{"compound": "Cs2Rb2RhO4", "space_group": "Cm", "method": "M06-SX", "magnetic moment [μB per atom]": 0.33}
{"compound": "Hf4Ti2SiGe3", "space_group": "Amm2", "method": "optB88-vdW", "D(E) averaged from about 0.4 eV below to about 0.4 eV above EF [states/eV per atom]": 0.801, "Hf2TiSi2–Hf2TiGe2 mixing energy (P4/mbm endmembers as reference) [meV atom⁻¹]": 1.567}
{"compound": "Heusler Co2MnGa", "system": "Cr dopant on a Mn site (Cr_Mn), 1 out of 8", "method": "PBEsol+DMFT", "largest lasting magnetic moment of any d shell in the paramagnetic regime [μ_B]": 3.261, "largest instantaneous d-shell magnetic moment [μ_B]": 3.478}
{"compound": "Sr4PbSe5(1 0 0) slab", "space_group": "I4/m", "system": "9.8-Å-thick slab", "method": "HISS+SOC", "E_vac − E_CBM [eV]": 2.50}